Computed values

| Crystal | System | Theory | Remark | Result |
|---|---|---|---|---|
| gaseous La(iPr-fmd)2 | name: bis(N,N'-diisopropylformamidinato)lanthanum | binary-encounter-Bethe (BEB) theory on Hartree-Fock orbitals with an ωB97M-V threshold | not checked against measurements; Hartree-Fock's electronic state may differ from DFT's | electron-impact TICS at 8 eV 3.81 Å²; electron-impact TICS at 10 eV 5.19 Å²; electron-impact TICS at 12 eV 6.57 Å²; electron-impact TICS at 15 eV 10.2 Å²; electron-impact TICS at 20 eV 19.6 Å²; electron-impact TICS at 30 eV 33.9 Å² |
| c-boron monophosphide | H-for-P substitution, 1×10²⁰ cm⁻³ neutral defects, H displaced from the lattice site after relaxation | PBEsol (partly with r²SCAN force constants) + T-matrix and Boltzmann transport | the same calculation in r2SCAN missed its lab check; from a small supercell, whose images affect the defect strongly | average phonon-defect scattering rate at 1.5 THz due to the mass difference only 0.034 ns⁻¹; average phonon-defect scattering rate at 2 THz due to the mass difference only 0.11 ns⁻¹; average phonon-defect scattering rate at 3 THz due to the mass difference only 0.51 ns⁻¹; average phonon-defect scattering rate at 4 THz due to the mass difference only 1.6 ns⁻¹; average phonon-defect scattering rate at 6 THz due to the mass difference only 7.9 ns⁻¹; average phonon-defect scattering rate at 8 THz due to the mass difference only 28 ns⁻¹ |